Simulation summary

Cd2In2O5 (space group P-3m1), sheet, 1 layer by HSE06@PBE => computed direct band gap 1.967 eV
Cd<sub>2</sub>SSe (space group P4/mmm), (110)-oriented surface, slab thickness = 11.0 Å by GGA-PBEsol (remark: doubtful: the gap is so narrow that the bands may be crossed or inverted) => computed direct band gap 0.860 eV